Simulation summary

r²SCAN ΔSCF predicts that Ge on Si's site in Si2N2O (Cmc21) (charge 0, atom: O with 1 Si at 1.62 Å and 1 Ge at 1.75 Å, 1.8 Å from the defect) (remark: such values missed their lab check) has an O 1s core-level shift (CLS) referenced to the ideal bulk crystal of -0.36 eV, an O 1s initial-state CLS vs. defect-free bulk of -0.02 eV and a screening contribution to the O 1s binding-energy shift with respect to the pristine crystal of -0.34 eV.

r²SCAN ΔSCF on HSE06 geometries gives an O atom (bonded to 2 Si at 1.59 to 1.60 Å with an angle of 168°; 1.5 Å from the defect's centre; 0.3 Å into the amorphous SiO2 from the interface) at a regular Si-Si bond with added H and Cl (charge 0; 1.0 Å into the Si from the interface) in a stack of SiO2 on (001) silicon (model 2) (remark: atoms' shifts narrowly missed their lab check; one small model of the interface) an O 1s core-electron binding energy shift (ΔCEBE), zeroed at the interior average of the amorphous SiO2 film without the defect of -0.43 eV.

r²SCAN ΔSCF gives an O atom (of a hydroxyl; neighbours Zn at 1.91 Å (which has 3 O), Ga at 1.95 Å (4 O); H at 0.972 Å; 0.97 Å from the defect) at interstitial H (charge +1; as a hydroxyl; nearest metals Zn at 2.4 Å, Ga at 2.5 Å, Zn at 2.7 Å, Zn at 3.3 Å and Zn at 3.3 Å) in low-density amorphous structure of InGaZnO4 at 4.75 grams per cubic centimetre (remark: a learned potential made the glass; includes a lasting rearrangement of the glass; without the cell's charged background, about 0.2 eV higher per unit of positive charge) an O 1s XPS binding energy shift vs. the mean over O atoms in the defect-free film of 2.15 eV.

HSE06 ΔSCF on r²SCAN+rVV10 geometries gives an O atom (in a molecule with no bond to the surface; bonded to C; accepting an H bond from O) of intact adsorbed CF3COOH on amorphous SiO2 surface at a coverage of 4.1 OH per nm² (surface concentration Γ = 0.69 nm⁻²) (remark: not checked against measurements; one small patch, and a learned potential made the glass; the surface is metastable, as it has a lower form) an O 1s core-level shift (CLS) from the line of O bound to C in gas-phase CF3COOH of -0.71 eV.

LAK ΔSCF on r²SCAN geometries predicts that an O atom (neighbours Ga at 1.89 Å (which has 4 O), Ga at 1.94 Å (4 O), In at 2.39 Å (6 O); 3.24 Å from the defect) at an O vacancy (charge 0; the missing O was bonded to 1 In and 2 Ga; nearest metals In at 1.7 Å, Ga at 1.8 Å, Ga at 2.5 Å, Ga at 3.3 Å and In at 3.4 Å) in amorphous In-Ga oxide (In:Ga = 2:1) (remark: not checked against measurements; a learned potential made the glass; includes a lasting rearrangement of the glass) has an O 1s XPS binding energy shift vs. the mean over O atoms in the defect-free film of 0.56 eV.

PBEsol ΔSCF on r²SCAN+rVV10 geometries predicts that an O atom (in OH; bonded to H, and to Si of the surface; donating an H bond to N) of reacted H2O (split into OH (on Si) and H (on N)) on clean (0001) surface of β-Si3N4 (surface concentration Γ = 0.67 nm⁻²) (remark: not checked against measurements; the surface is metastable, as it has a lower form; other products may be lower) has an O 1s core-level shift with respect to O bound to 2 H atoms in gaseous H2O of -2.82 eV.

PBEsol ΔSCF on r²SCAN geometries gives the point defect Sn_Ti in anatase (TiO2) (charge 0, atom: O with 2 Ti at 1.96 Å and 1 Sn at 2.06 Å, 2.1 Å from the defect) (remark: such values missed their lab check) an O 1s core-level shift (CLS) referenced to the ideal bulk crystal of -0.01 eV.

r²SCAN ΔSCF predicts that an O atom (neighbours Zn at 1.97 Å (which has 4 O), Zn at 2.00 Å (4 O), Zn at 2.02 Å (5 O), In at 2.11 Å (6 O)) in amorphous InZnO_x (In/Zn = 1/3) (quenched structure 1, no defects) (remark: not checked against measurements; a learned potential made the glass) has an O 1s XPS binding energy shift vs. the mean over O atoms in the defect-free film of 0.07 eV.

LAK ΔSCF on r²SCAN geometries predicts that an O atom (of a hydroxyl; neighbours Zn at 1.98 Å (which has 5 O), In at 2.06 Å (5 O); H at 0.985 Å; 0.98 Å from the defect) at interstitial H (charge +1; as a hydroxyl; nearest metals Zn at 2.5 Å, In at 2.5 Å, In at 2.6 Å, Ga at 2.7 Å and In at 3.1 Å) in amorphous indium gallium zinc oxide with an atomic ratio of In:Ga:Zn = 2:1:1 (remark: a learned potential made the glass; without the cell's charged background, about 0.2 eV higher per unit of positive charge) has an O 1s XPS binding energy shift vs. the mean over O atoms in the defect-free film of 1.10 eV.

HSE06 ΔSCF on r²SCAN geometries gives an O atom (neighbours Ga at 1.82 Å (which has 4 O), Ga at 1.89 Å (4 O), Ga at 2.11 Å (5 O); 2.31 Å from the defect) at an O vacancy (charge +2; the missing O was bonded to 4 Ga; nearest metals Ga at 2.1 Å, Ga at 2.2 Å, Ga at 2.3 Å, Ga at 2.4 Å and Ga at 3.3 Å) in Ga2O3 (amorphous) (remark: not checked against measurements; a learned potential made the glass; without the cell's charged background, about 0.2 eV higher per unit of positive charge) an O 1s XPS binding energy shift vs. the mean over O atoms in the defect-free film of 0.49 eV.

LAK ΔSCF on r²SCAN geometries gives an O atom (neighbours Ga at 1.91 Å (which has 5 O), Zn at 1.94 Å (4 O), Zn at 2.07 Å (4 O), Zn at 2.22 Å (4 O); 3.93 Å from the defect) at an O vacancy (charge 0; the missing O was bonded to 3 In and 1 Ga; nearest metals Ga at 1.7 Å, In at 2.2 Å, In at 2.5 Å, In at 2.6 Å and Zn at 3.1 Å) in amorphous In-Ga-Zn oxide (In:Ga:Zn = 1:3:2) (remark: not checked against measurements; a learned potential made the glass) an O 1s XPS binding energy shift vs. the mean over O atoms in the defect-free film of 0.21 eV.

LAK ΔSCF on r²SCAN geometries gives a hydroxyl's O at an O vacancy holding two H (charge +2) in amorphous indium gallium zinc oxide with an atomic ratio of In:Ga:Zn = 1:2:1 (remark: a learned potential made the glass; without the cell's charged background, about 0.2 eV higher per unit of positive charge; some sites include a lasting rearrangement of the glass) an O 1s BE shift vs. the defect-free film's O mean (average of 4 sites) of 1.52 eV, an O 1s core-level binding energy shift relative to the O average in the defect-free film (minimum over 4 sites) of 0.98 eV and an O 1s chemical shift with respect to the average O 1s binding energy in the defect-free film, highest of 4 sites of 2.23 eV.